- Sn2PtSe6 (P-3m1): SCAN+rVV10 energy of formation -0.4 eV/atom
- Rb2KTeH (P4/mmm): DFT-r2SCAN energy of formation -0.8 eV/atom
- Cs2CdSnCl6 (Fm-3m): PBEsol+D3 energy of formation -1.6 eV/atom
- RbK3AuICl2 (Pm): DFT (LDA) (remark: doubtful: it includes the strain energy of another functional's geometry) energy of formation -1.5 eV/atom
- Ca3Se2Te (P-3m1): PET-OMat-S+D3(BJ) (machine-learned potential) energy of formation -1.9 eV/atom
- HfAg2In (Fm-3m): PET-OMAD-S (machine-learned potential) energy of formation -0.1 eV/atom
- Nb4TiMo3 (P4/mmm): PET-MAD-S 1.6 (machine-learned potential) energy of formation -0.1 eV/atom
- YScSe2 (R-3m): MS-B86bl energy of formation -1.7 eV/atom
- YAlO3 (R-3): DFT-PBEsol energy of formation -3.2 eV/atom; vs experimental value: YAlO3 (perovskite, Pnma): formation enthalpy -1813.4 kJ/mol (298 K)
- MgZnSeTe (Cc): DFT-PBEsol energy of formation -0.8 eV/atom
- W3TiSe4Te4 (Pmm2): TM (remark: doubtful: it includes the strain energy of another functional's geometry) energy of formation -0.5 eV/atom
- Ca4Cl5F3 (Pm): PET-MAD-S 1.6 (machine-learned potential) energy of formation -3.2 eV/atom
- CuPt4Al5 (P4/m): DFT-HSE06 (remark: doubtful: it includes the strain energy of another functional's geometry) energy of formation -1.0 eV/atom
- BeMg3S4 (I-42m): MACE-MPA-0 (machine-learned potential) energy of formation -1.3 eV/atom
- TaTi2Ni6Al3 (Immm): optB86b-vdW (remark: doubtful: it includes the strain energy of another functional's geometry) energy of formation -0.6 eV/atom
- Y2Rh4AlGa3 (Amm2): vdW-DF3-opt2 energy of formation -0.8 eV/atom
- Na2CdZn3AlGaSe8 (P1): DFT-PBEsol energy of formation -0.7 eV/atom
- LaZnGe2Si (I4mm): DFT (LDA) (remark: doubtful: it includes the strain energy of another functional's geometry) energy of formation -0.4 eV/atom
- Sc2PbSb (R-3m): DFT-r2SCAN energy of formation -0.8 eV/atom
- RbYS2 (R3m): AM05 (remark: doubtful: it includes the strain energy of another functional's geometry) energy of formation -1.8 eV/atom
- Ge4SnS3Se2 (Imm2): PET-OMAD-S (machine-learned potential) energy of formation -0.3 eV/atom
- Sc2MoO6 (I-42m): DFT-r2SCAN energy of formation -3.0 eV/atom
- Al2Ga3BP6 (Pmm2): DFT-PBEsol energy of formation -0.4 eV/atom
- Cs2SeSO5 (P1): TM energy of formation -1.5 eV/atom